Simulation summary

Br1 Cl4 Hf1 I1 Tl2 (Cm); DFT-PBEsol; heat of formation -1.41 eV atom⁻¹
La1 Ni1 Rh1 Sb1 Sn1 (P4/nmm), neutral antisite rhodium on the tin sublattice, 30-atom simulation cell, with respect to the elemental phases; DFT-PBEsol; formation energy E_f 1.22 eV
C1 Ir1 V2, (11-20)-cut slab, thickness ≈ 7 Å, indices referred to the ordered cell, Ru substituted for the outermost Ir; PBEsol+DMFT; maximum PM-phase persistent d-shell moment 0.328 μ_B; largest unscreened (instantaneous) d-shell local moment 1.865 μ_B; ratio of the quasiparticle effective mass to the band mass 1.233
Au5 Ga1 Sr1 (I-4m2); DFT (LDA); calculated energy gap 0.00 eV
Bi1 Co1 Zr3 (P2₁/m), (001) slab, 13.9 Å thick film; AM05; work function 2.86 eV
Al2 Ga1 In1 P4 (Pmm2), neutral antisite indium on the gallium sublattice, periodic cell with 64 atoms; DFT-r2SCAN; calculated widest DOS gap near the Fermi level E_F 1.845 eV; calculated occupied-unoccupied gap 1.845 eV
Ag3Cu7 (P4mm), (110) surface, 7.7 Å film; DFT (LDA) (remark: doubtful); average DOS within approximately ±0.2 eV of the Fermi level 0.330 states/eV per atom
Ca3 Ga3 Ge2 Rh1 (P-62m), neutral vacant germanium site, periodic cell with 27 atoms; PBEsol+DMFT; maximum PM-phase persistent d-shell moment 0.018 μ_B; largest unscreened (instantaneous) d-shell local moment 1.108 μ_B
Cl6 K2 Sn1 Sr1 (R3); DFT-HSE06; calculated widest DOS gap near the Fermi level E_F 4.702 eV; calculated occupied-unoccupied gap 4.702 eV
Cd2 Hg1 S2 Te1 (I-4m2); DFT-PBEsol (remark: doubtful: the gap is so narrow that the bands may be crossed or inverted); calculated energy gap 0.10 eV
La2NiTiO6 (P21/c), (010) surface, 8.3 Å film; r2SCAN+rVV10; highest spin moment of any atom 1.655 μ_B
Co2 Ga2 Ge1 (P-3m1); PBEsol+DMFT; maximum PM-phase persistent d-shell moment 0.145 μ_B; largest unscreened (instantaneous) d-shell local moment 1.363 μ_B; ratio of the quasiparticle effective mass to the band mass 1.333
Ga1 Mg1 Ru1 (I4mm), (110) slab, 13.5 Å thick film; DFT-r2SCAN; average DOS within approximately ±0.2 eV of the Fermi level 0.494 states/eV per atom
Pd3CuZn2 (P4/mmm), neutral Zn-on-Pd antisite (next to 4 Cu, 6 Pd and 4 Zn), 24-atom cell, from the pure elements; DFT (LDA) (remark: doubtful: it includes the strain energy of another functional's geometry); formation energy E_f 0.69 eV
Be1 Hg3 S4 (I-42m), (100) slab, 11.2 Å thick film; DFT-PBEsol; surface formation energy 0.57 J/m²
Ti3WAl2C2 (P3m1), Mo substituting for Ti (site 2 of 3), 1 in 12; r2SCAN+SOC; substitution energy 0.94 eV
Ag3 Na1 Te4 Ti1 (P-43m); DFT-HSE06; calculated widest DOS gap near the Fermi level E_F 1.883 eV; calculated occupied-unoccupied gap 1.883 eV
Pd1 Sc1 Si1 (P-6m2); DFT-PBEsol (remark: without LO-TO splitting); highest phonon wavenumber at q = 0 (without LO–TO splitting) 346 1/cm
Se1 Th1 (Pm-3m); r2SCAN+SOC; average DOS within approximately ±0.2 eV of the Fermi level 0.409 states/eV per atom; average Fermi velocity 6.630 10⁵ m/s
Hf1 Nb2 Sb1 (Cmcm), (001) slab, 7.1 Å thick film; DFT-PBEsol; average DOS within approximately ±0.2 eV of the Fermi level 0.961 states/eV per atom
Al1 Pt4 Si3 Sr2 (P-4m2), neutral vacant platinum site (site 3 of 3), periodic cell with 30 atoms; DFT-PBEsol; average DOS within approximately ±0.4 eV of the Fermi level 0.449 states/eV per atom
Ca1 F6 Mn1 (P312), neutral vacant fluorine site, periodic cell with 24 atoms; DFT-r2SCAN; largest atomic shift in the host crystal 0.659 angstrom
C15 TiCo2 (Fd-3m), Ca substituting for Ti, 1 in 8; BEEF-vdW; average DOS within approximately ±0.4 eV of the Fermi level 1.460 states/eV per atom
rock-salt NbC (Fm-3m), manganese substitutional on niobium, 1-in-16 replacement; DFT-r2SCAN (remark: doubtful); total spin moment per cell 2.264 μ_B
Pd1 S1 (P4₂/mmc), (101) slab, 9.1 Å thick film; DFT-PBEsol; conduction band minimum below the vacuum level 5.20 eV
Ir1 O4 Ru1 (I4₁md), (110) slab, 11.2 Å thick film; SevenNet-0 (machine-learned potential); surface formation energy 1.28 J/m²
Hf1 N2 Zn1 (P3m1), germanium substitutional on nitrogen (6-fold site), 1-in-18 replacement; DFT-PBEsol; total spin moment per cell 1 μ_B; highest spin moment of any atom 0.226 μ_B
As1 Bi1 Se3, neutral antisite arsenic on the selenium sublattice (next to 3 As and 3 Bi) in a sheet, 45-atom simulation cell, with respect to the elemental phases; DFT-HSE06 (remark: doubtful: it includes the strain energy of another functional's geometry); formation energy E_f 1.27 eV
ordered Sn₀.₅Ge₀.₁₂₅Si₀.₃₇₅ (Amm2), neutral vacant tin site (next to 2 Si and 2 Sn), 32-atom simulation cell, with respect to the elemental phases; DFT-r2SCAN; formation energy E_f 2.71 eV
ScPdGa (P-6m2), (11-20) surface, 10.9 Å film; HSEsol; average DOS within approximately ±0.2 eV of the Fermi level 0.460 states/eV per atom
Au2 Cu1 Sr1 (R-3m); MS-PBEl; average DOS within approximately ±0.2 eV of the Fermi level 0.275 states/eV per atom; average Fermi velocity 7.981 10⁵ m/s
Hf1 N5 Ti5 (C2/m), niobium substitutional on hafnium, 1-in-4 replacement; GAM (remark: doubtful: it includes the strain energy of another functional's geometry); substitution energy 1.28 eV